Computed values

HISS gives O interstitial near the amorphous HfO2/amorphous In2O3 interface (1.4 Å deep in the a-In2O3 layer measured from interface 1, with bonds to 2 In and 1 O when charged +2, and to 4 In when charged -2) (remark: one site in one model; a metastable level in HSE06; the glass itself may hold the carrier; includes a wider rearrangement of the stack; the defect moves or rebonds away from this site; not converged with the cell's size; its depth differs with its charge; the same calculation in HSE06 missed its lab check) an E(+2/+1) − EV, with EV of amorphous In2O3 of 2.47 eV.